First-principles data

crystal	space group	case	functional	remark	result
MgCuInTe3	Cm	(010) surface, 8.9 Å film	PBEsol	-	surface energy 0.34 J/m2
LaPdCuSn<sub>2</sub> intermetallic	P4/nmm, #129	(1 0 0) slab, film thickness 4.5 Å	r2SCAN	-	calculated band gap 0.00 eV
NbMo<sub>2</sub>S<sub>2</sub>Se<sub>4</sub>	Cm, #8	ultrathin sheet, 2L	rVV10	-	work function 5.69 eV
Zr2BiO2	I4/mmm	neutral Zr-on-Bi antisite, 25-atom cell	PBEsol	-	density of states within about 0.4 eV of the Fermi level 0.484 states/eV per atom
ordered In<sub>0.2</sub>Ga<sub>0.6</sub>Al<sub>0.2</sub>N	R3m, #160	neutral missing Ga atom (site 1 of 3), periodic cell with 40 atoms	r2SCAN	-	mean outward shift of the defect site's first shell of neighbours 0.217 Å; largest shift of a host atom 0.247 Å
CaAg2GeF8	Cmmm	-	HISS	doubtful	hole mass (harmonic mean over directions) 7.351 m_e
indium gallium antimonide (In<sub>5</sub>GaSb<sub>6</sub>)	C2, #5	(1 0 0) slab, film thickness 13.7 Å	PBEsol+D3(BJ)	-	ionization potential 4.43 eV
Zr<sub>2</sub>NiGeSi	C2/m, #12	-	r2SCAN	-	formation energy -0.92 eV/atom